DFT results

At the r²SCAN level, Ga3AlO6 (space group P-1) shows a ρ_calc of 5.42 g/cm^3 and a cohesive energy of 5.31 eV atom⁻¹. At the r2SCAN+U+rVV10 level, MoOBr2 (space group C2/c) shows a ρ_calc of 4.36 g/cm^3 and an energy relative to the most stable decomposition products of 80 meV atom⁻¹. According to r2SCAN+U, Ni3Si4O10(O2)2 (space group P-1) has a ρ_calc of 3.69 g/cm^3. According to r2SCAN+rVV10, BaHg3Sc2Ru2O12 (space group Pn-3) has a ρ_calc of 8.29 g/cm^3, an energy relative to the most stable decomposition products of 28 meV atom⁻¹ and a cohesive energy of 4.88 eV atom⁻¹. At the r2SCAN+U level, Ba8Mn3Os4WO24 (space group #221) shows a ρ_calc of 7.97 g/cm^3, an energy relative to the most stable decomposition products of 41 meV atom⁻¹ and a Fermi-level density of states of 0.08 per eV per atom. At the r²SCAN level, Li2Zr2TaN5 (space group C2) shows a ρ_calc of 6.67 g/cm^3 and a cohesive energy of 6.16 eV atom⁻¹. According to r²SCAN, Zr2C (space group R-3m) has a ρ_calc of 6.21 g/cm^3, a cohesive energy of 7.05 eV atom⁻¹ and a Fermi-level density of states of 0.525 per eV per atom. When LiOH·H2O (C2/m) is measured, the density is 1510 kg/m³ (monoclinic, 298 K). At the r2SCAN+rVV10 level, LiOH·H2O (space group #12) shows a ρ_calc of 1.59 g/cm^3, an energy relative to the most stable decomposition products of -20 meV atom⁻¹ and a cohesive energy of 3.78 eV atom⁻¹. According to r²SCAN, Ti2RhCu2Ge2Si2 (space group #129) has a ρ_calc of 6.88 g/cm^3, an energy relative to the most stable decomposition products of 80 meV atom⁻¹, a cohesive energy of 4.87 eV atom⁻¹ and a Fermi-level density of states of 0.39 per eV per atom. According to r2SCAN+rVV10, TaO2(NO3) (space group P21/c) has a ρ_calc of 5.84 g/cm^3, an energy relative to the most stable decomposition products of 42 meV atom⁻¹ and a cohesive energy of 5.54 eV atom⁻¹. According to r²SCAN, K2Pt3TiI6Cl6 (space group C2/m) has a ρ_calc of 4.82 g/cm^3, an energy relative to the most stable decomposition products of 52 meV atom⁻¹ and a cohesive energy of 3.25 eV atom⁻¹. At the r²SCAN level, TaRe2Al (space group Fm-3m) shows a ρ_calc of 15.80 g/cm^3, an energy relative to the most stable decomposition products of 146 meV atom⁻¹, a cohesive energy of 6.95 eV atom⁻¹ and a Fermi-level density of states of 0.76 per eV per atom. According to r2SCAN+rVV10, YZrAsS5 (space group #4) has a ρ_calc of 4.19 g/cm^3, an energy relative to the most stable decomposition products of 71 meV atom⁻¹ and a cohesive energy of 5.03 eV atom⁻¹. At the r2SCAN+U+rVV10 level, BiFe3O6 (space group P212121) shows a ρ_calc of 6.91 g/cm^3. At the r2SCAN+U level, BaMnCrO6 (space group #26) shows a ρ_calc of 4.23 g/cm^3 and an energy relative to the most stable decomposition products of 43 meV atom⁻¹. At the r²SCAN level, ZrFeAl4 (space group #67) shows a ρ_calc of 4.53 g/cm^3, an energy relative to the most stable decomposition products of 47 meV atom⁻¹, a cohesive energy of 4.53 eV atom⁻¹ and a Fermi-level density of states of 0.42 per eV per atom.